Simulation summary

When a (001)-oriented surface of zinc tantalum oxide ZnTa$_2$O$_6$ [C2] (11.7 Å film) is calculated with PBE (remark: doubtful: it includes the strain energy of another functional's geometry), the surface energy per unit area is 1.04 J/m². We ran PBE+D3(BJ) on a neutral Te-on-Se antisite in Zn3SeTe2 [Cmc21] (24-atom cell, from the pure elements) (remark: doubtful: it includes the strain energy of another functional's geometry) and found that its formation energy E$_f$ is 0.45 eV. When a (010)-oriented surface of ordered Sn$_{0.5}$Ge$_{0.5}$O$_2$ [Cmmm] (13.1 Å film) is calculated with PBE+D3(BJ), the calculated lowest direct band-gap energy E$_{dir}$ is 0.910 eV. We ran rev-vdW-DF2 on the molybdenum chromium telluride MoCrTe$_4$ [P$\bar{6}$m2] and found that its electronic density of states near the Fermi level (within about 0.4 eV) is 0.395 states/eV per atom, its DOS spin polarization near E$_F$ is 41.19 % and its max. atomic spin moment m$_s$ is 2.308 μ_B. When Li$_4$TaBiNb$_2$O$_{12}$ [R3] is calculated with PBEsol (remark: doubtful: the cell and its end members may not have kept one structure), the enthalpy of mixing ΔH$_{mix}$ from the R3 end members Li$_2$TaNbO$_6$ and Li$_2$BiNbO$_6$ is 1.889 meV per atom. We ran WC on a neutral Ge vacancy (site 8 of 8) in SnSi3Ge4 [Cm] (48-atom cell) and found that its total spin moment m$_s$ of the cell is 0.000 μ_B and its max. atomic spin moment m$_s$ is 0.000 μ_B. When a neutral chlorine vacancy defect (site 2 of 4) in KAuCl4 [P21/c] (24-atom host supercell) is calculated with PBE, the mean radial displacement of the defect's first coordination shell (positive outward) is 0.004 Å and the maximum atomic displacement in the host lattice is 0.315 Å. We ran PBEsol on the (001) surface of Zr2N2O [Pnma] (12.6 Å film) and found that its ionisation energy is 4.95 eV. We ran PBE on the (110) surface of L10 PdNi [P4/mmm] (11.3 Å film) and found that its magnetic moment is 0.55 Bohr magnetons per atom. We ran r2SCAN on a neutral Si monovacancy (site 2 of 2) in 6R-CaSi$_2$ (24-atom cell) and found that its electronic density of states near the Fermi level (within about 0.4 eV) is 0.228 states/eV per atom. When a neutral Sn vacancy (next to 1 Ge and 3 Sn) in Sn2GeSi [P3m1] (32-atom cell) is calculated with r2SCAN, the mean radial displacement of the defect's first coordination shell (positive outward) is -0.541 Å and the maximum atomic displacement in the host lattice is 0.586 Å. We ran PBEsol on a (001)-oriented surface of Fe-Co compound Fe$_3$Co$_2$ [I4/mmm] (7.0 Å film) and found that its electronic density of states near the Fermi level (within about 0.2 eV) is 1.295 states/eV per atom, its DOS spin polarization near E$_F$ is -73.55 % and its max. atomic spin moment m$_s$ is 2.926 μ_B. We ran PBEsol on a (110)-oriented surface of B2 CoFe (9.9 Å film) and found that its electronic density of states near the Fermi level (within about 0.2 eV) is 0.660 states/eV per atom, its DOS spin polarization near E$_F$ is -51.22 % and its max. atomic spin moment m$_s$ is 2.843 μ_B. When a sheet of PdPtCl4 [Pc] (2 layers) is calculated with PBE+D3(BJ), the mean nearest-neighbour (NN) spacing is 2.312 Å, the thickness t measured between outermost atomic centres is 9.893 Å and the average layer spacing d$_{avg}$ is 5.011 Å. When a Cl dopant on a Se site (site 5 of 5) in Hf$_2$Zr$_2$S$_3$Se$_5$ [P3m1] (20% Cl) is calculated with PBE+D3(BJ), the calculated HOMO-LUMO gap is 0.000 eV. We ran PBE+D3(BJ) on an isolated sheet of ordered GaTe$_{0.5}$Se$_{0.5}$ [Cm] (2 layers) (remark: doubtful) and found that its ionisation energy is 5.31 eV. We ran PBE on a (100)-oriented surface of yttrium copper cobalt phosphide YCuCoP$_2$ [I$\bar{4}$m2] (3.9 Å film) and found that its WF is 4.52 eV. We ran PBE+D3 on an isolated sheet of ordered InSe$_{0.5}$S$_{0.5}$ [P$\bar{3}$m1] (3 layers) (remark: doubtful) and found that its electron affinity χ is 4.97 eV. We ran PBEsol on Bi2Sb2SeTe5 [Cm] and found that its formation enthalpy is -0.19 eV/atom. When a (001)-oriented surface of Ti$_3$CN$_2$ [Immm] (13.6 Å film) is calculated with WC (remark: doubtful: it includes the strain energy of another functional's geometry), the surface energy per unit area is 3.03 J/m². We ran LAK on CaCl2 [Fm-3m] and found that its calculated largest gap near E$_F$ is 5.465 eV and its calculated HOMO-LUMO gap is 5.465 eV. Experiment gives CaCl2 (Pnnm) a band gap of 10.5 eV (single crystal, XPS and quantum yield). When an isolated sheet of beryllium chloride BeCl$_2$ [P$\bar{3}$m1] (3 layers) is calculated with PBEsol+D3(BJ), the ionisation energy is 7.49 eV. We ran r²SCAN+D3(BJ) on a Sb dopant on a Pt site (next to 2 S and 4 Se) in ordered PtS$_{0.5}$Se$_{1.5}$ [Pm] (25% Sb) and found that its electronic density of states near the Fermi level (within about 0.4 eV) is 0.347 states/eV per atom. We ran PBE on the (11-20) surface of Zr2CSn MAX phase [P63/mmc] (8.4 Å film) and found that its WF is 3.46 eV. When a neutral Fe vacancy in FeNi3B4 [Pm] (32-atom cell, from the pure elements) is calculated with MACE-MPA-0 (machine-learned potential), the formation energy E$_f$ is 1.48 eV. When an isolated sheet of HfSSe is calculated with SCAN, the ionisation energy is 6.13 eV. When a (110)-oriented surface of Ti-Ag-Cu compound Ti$_4$AgCu [P4/mmm] (4.1 Å film) is calculated with r2SCAN (remark: doubtful: it includes the strain energy of another functional's geometry), the surface energy per unit area is 1.99 J/m². When an O dopant on a N site (next to 6 Hf) in ordered Hf$_{0.6}$Zr$_{0.4}$N [R$\bar{3}$m] (20% O) is calculated with rev-vdW-DF2, the electronic density of states near the Fermi level (within about 0.4 eV) is 0.341 states/eV per atom. We ran PET-OMAD-S (machine-learned potential) on neutral antisite As on the Ga sublattice in gallium aluminum arsenide Ga$_2$AlAs$_3$ [Imm2] (30-atom cell, from the pure elements) and found that its formation energy E$_f$ is 1.88 eV. We ran PBE on a neutral Ge monovacancy (site 7 of 11) in Ge$_{11}$Si$_4$C [Pm] (32-atom cell) and found that its electronic density of states near the Fermi level (within about 0.4 eV) is 0.076 states/eV per atom. When Al substituting for Ge (next to 4 Ge) in Ge3Sn [P-4m2] (4.17% Al) is calculated with LDA (remark: doubtful: the k-mesh, or the interpolation on it, may be too coarse), the electronic density of states near the Fermi level (within about 0.4 eV) is 0.169 states/eV per atom. When a slab cut parallel to the (10$\bar{1}$0) plane of strontium magnesium hydride Sr$_2$MgH$_6$ (about 9 Å thick (on the ordered crystal's own axes)) is calculated with HSE06@PBE, the calculated lowest direct band-gap energy E$_{dir}$ is 2.422 eV.